formula, system, functional, remark, share of the carriers on layer 1 from the bottom with 0.3×10¹³ holes per cm², share of the carriers on layer 2 from the bottom with 0.3×10¹³ holes per cm², share of the carriers on layer 3 from the bottom with 0.3×10¹³ holes per cm², share of the carriers on layer 1 from the bottom with 0.3×10¹³ electrons per cm², share of the carriers on layer 2 from the bottom with 0.3×10¹³ electrons per cm², share of the carriers on layer 3 from the bottom with 0.3×10¹³ electrons per cm²
3L MoSe2 (AbA CaC AbA), "site letters run upward, cations lowercase and anions uppercase, doped between two symmetric gate electrodes, Fermi statistics at 300 K, nuclei fixed", r²SCAN+rVV10, not checked against measurements, 0.22, 0.56, 0.22, 0.23, 0.55, 0.23
3 ML film of WS2 with layer sequence (AbA)(BcB)(CaC), "site letters run upward, cations lowercase and anions uppercase, doped between two symmetric gate electrodes, Fermi statistics at 300 K, nuclei fixed", rev-vdW-DF2, not checked against measurements, 0.16, 0.57, 0.28, 0.41, 0.43, 0.16
3-layer stack of InSe in AbbA CaaC AbbA stacking, "site letters run upward, cations lowercase and anions uppercase, doped between two symmetric gate electrodes, Fermi statistics at 300 K, nuclei fixed", r²SCAN+rVV10, not checked against measurements, 0.26, 0.49, 0.26, 0.31, 0.38, 0.31
3L WSe2 (AbA CaC AbA), "site letters run upward, cations lowercase and anions uppercase, doped between two symmetric gate electrodes, Fermi statistics at 300 K, nuclei fixed", rev-vdW-DF2 with spin-orbit coupling, not checked against measurements, 0.41, 0.18, 0.41, 0.23, 0.54, 0.23